Calculated properties

At the HSE06 level, CoPd4In3 [P2/m] (+1.6% biaxial strain in the (001) plane, other dimensions held) shows a theoretical bandgap energy of 0.00 eV.
According to RPA@r2SCAN, orthorhombic niobium hemicarbide [Pnnm, #58] has an E_f of -0.58 eV per atom. In the lab, Nb2C (Co2N type) shows a formation enthalpy of -44.5 kcal/mol (298 K).
According to PBEsol, monoclinic Sc5RbTe8 [C2/m, #12] (+1% uniaxial deformation along [100]) has a strain energy E_s of 0.371 meV/atom and a σ_uniaxial (tensile > 0) of 0.414 GPa.
According to PBEsol, orthorhombic Cu5V [Cmmm, #65] has a net magnetization of 0.35 Bohr magnetons per atom.
According to HSE06, rhombohedral TiLiSe2 [R-3m, #166] has a net magnetization of 0.25 Bohr magnetons per atom.
According to MGGAC, monoclinic Pb3SeSI2 [Cm, #8] has a theoretical bandgap energy of 1.95 eV.
At the r2SCAN level, tetragonal Au4NbMg3 [P4/mmm, #123] (biaxially strained by +1% in the (001) plane) shows a strain energy E_s of 1.117 meV/atom and a ⟨σ_∥⟩ (tension positive) of 0.909 GPa.
According to MN12-SX, cubic potassium tetrathioarsenate [I-43m, #217] has a theoretical smallest direct gap of 3.330 eV and a hole effective mass m_h* harmonically averaged over directions of 1.535 m0.
According to r2SCAN, hexagonal niobium(II) sulfide [P-6m2, #187] (biaxially strained by +2.25% in the (0001) plane) has a (0001) out-of-plane strain of -1.418 %.
According to MVS, cubic BiRuPb2O6 [Fm-3m, #225] has a N(E) within ~0.2 eV of E_F of 0.065 states/eV per atom, an electron spin polarization in an energy window around E_F of -84.55 % and a maximum spin magnetic moment on a single atom of 2.187 μB.
According to r2SCAN, orthorhombic SnTi3 (biaxially strained by -4.5% in the (001) plane, cell otherwise fixed) has a N(E) within ~0.2 eV of E_F of 0.777 states/eV per atom, a strain energy E_s of 75.48 meV/atom and a ⟨σ_∥⟩ (tension positive) of -16.85 GPa.
At the PET-OMat-S (machine-learned potential) level, tetragonal Pd2TiZrSi2 [I-4, #82] shows a bulk elastic modulus of 122 GPa.
At the LDA level, monoclinic Ni2Zr3HfGe2Si2 [Cm, #8] (pressurized to 2.5 GPa) shows a N(E) within ~0.2 eV of E_F of 0.577 states/eV per atom.
According to PBEsol, rhombohedral Zn5MgS4Te2 [R3, #146] has an atomic volume of 22.6 Å³/atom.
According to mTASK, tetragonal SnZnMn6N2 [P4/mmm, #123] (+3% uniaxial deformation along [100]) has a net magnetization of 2.47 Bohr magnetons per atom.
According to AM05, hexagonal AlFe6Ge2 [P-62m, #189] (remark: doubtful: it includes the strain energy of another functional's geometry) has an E_f of -0.11 eV per atom.